First-principles data

r2SCAN gives an N vacancy with added F near the interface of HfO2 on GaN(0001) (1.5 Å into the GaN from interface 1, the Ga face, (0001), of GaN against HfO2) (remark: one site in one model; the defect moves or rebonds away from this site; includes a wider rearrangement of the stack; its depth differs with its charge; not checked against measurements) a binding energy (positive if bound) relative to interstitial F 5.1 Å into the GaN (Fermi level at the CBM of GaN) of 1.58 eV.